neighbouring pair of S vacancies in one S sublayer of free-standing monolayer 1T-PtS₂ | HSE06 hybrid DFT | thermodynamically stable charge state with the Fermi level at mid-gap 0.00 e | upper end of the range of stable charges 1 e | stable charge state, min. -1 e